Calculations on Ba2BrClF2 [P4mm] (1 + 1 superlattice) with DFT-PBEsol yield a hole conductivity effective mass (directional harmonic mean) of 1.206 mₑ and a highest zone-center phonon frequency of the computed cell of 273.2 cm⁻¹.
Calculations on cristobalite-like boron phosphate with DFT-PBEsol (remark: doubtful) yield a hole conductivity effective mass (directional harmonic mean) of 3.617 mₑ.
Calculations on Ba2Se3Sr2Te [P4mm] (2 + 2 superlattice) with DFT-PBE yield a hole conductivity effective mass (directional harmonic mean) of 0.419 mₑ.
Calculations on WSeS [P-3m1] (2 + 2 superlattice) with PBE+D3(BJ) yield a hole conductivity effective mass (directional harmonic mean) of 0.750 mₑ and a highest zone-center phonon frequency of the computed cell of 420.9 cm⁻¹.
Calculations on Br3Cl3Cs2Sn [R3m] (1 + 1 superlattice) with DFT-PBEsol yield a hole conductivity effective mass (directional harmonic mean) of 1.065 mₑ.
Calculations on ordered Ga0.5Al0.5As [P3m1] with DFT-PBE yield a hole conductivity effective mass (directional harmonic mean) of 0.171 mₑ.
With PBE+D3(BJ), we obtain for Al2AsPS4Se4 [P-4] (2 + 2 superlattice) a hole conductivity effective mass (directional harmonic mean) of 0.898 mₑ.
With revPBE, we obtain for cubic perovskite strontium titanate (remark: doubtful) a hole conductivity effective mass (directional harmonic mean) of 1.148 mₑ.